Computed values

crystal, space group, case, method, result, expt.
tetragonal W2FePt9, "P4/mmm, No. 123", -, PBEsol+SOC, magnetic moment 0.24 μB/atom, -
tetradymite-type Bi2Te2Se, R-3m, +0.75% uniaxial strain along [1-100], HSE06+D3, calculated smallest direct gap 0.608 eV; energy difference ΔE with respect to the unstrained lattice 0.363 meV/atom; uniaxial stress (tension positive) 0.466 GPa, Bi2Te2Se (R-3m): band gap = 0.3 eV (n-type)
HfZr3O8, P1, "+1.5% biaxial strain in the (001) plane, other dimensions held", r²SCAN+rVV10, calculated smallest direct gap 4.527 eV, -
tetragonal Cu3NbTe4, "I-42m, No. 121", -, PBEsol, arithmetic mean of the Voigt and Reuss shear moduli 8.76 GPa; Hill-averaged Young's modulus 25.07 GPa; elastic stiffness c11 71.09 GPa; elastic stiffness c12 57.62 GPa; elastic stiffness c13 54.77 GPa; elastic stiffness c33 73.29 GPa, -